Simulation summary

1. cuprous chloride in F4̄3m, lattice fixed to that of CuBr: PET-MAD-S 1.6 (machine-learned potential) longitudinal acoustic velocity (polycrystalline average) 3.149 km s⁻¹, polycrystalline shear wave velocity 1.819 km s⁻¹, elastic Debye temperature θD 212.8 K [measured: unstrained CuCl (sphalerite, F-43m): Debye temperature = 240 K (300 K); unstrained CuCl (zincblende, F-43m): longitudinal speed of sound = 3.512 km/s (Hill average from single-crystal stiffnesses, ultrasonic pulse), transverse speed of sound = 1.456 km/s (Hill average from single-crystal stiffnesses, ultrasonic pulse)]
2. Ni₄CuSe₈ in F4̄3m: PET-OMat-S (machine-learned potential) longitudinal acoustic velocity (polycrystalline average) 3.793 km s⁻¹, polycrystalline shear wave velocity 1.888 km s⁻¹, elastic Debye temperature θD 234.0 K